Simulation summary

Task: estimate the r²SCAN+D3(BJ)-ATM result for titanium vanadium sulfide (TiVS4) (P-3m1) (on the lattice of HfVS4).
Answer: net spin moment 0.17 μ_B/atom

Task: estimate the PET-OMat-S (machine-learned potential) result for the Ru-Co-Al compound RuCo3Al4 (P4/mmm).
Answer: formation energy -0.61 eV/atom

Q: What does evGW0@r²SCAN give for paraelectric LiTaO3?
A: The calculated smallest valence-to-conduction band gap at the same k-point is 5.045 eV.
When LiTaO3 (R3c) is measured, the smallest direct gap is 4.9 eV (298 K).

Task: estimate the r²SCAN+rVV10 result for CSe2 (P42/mnm) (started as P42/mnm).
Answer: a 5.505 angstrom, length of lattice vector c 5.897 angstrom, ρ_calc 3.159 g/cc, average nearest-neighbor distance 1.691 angstrom and minimum nearest-neighbour distance for C 1.691 angstrom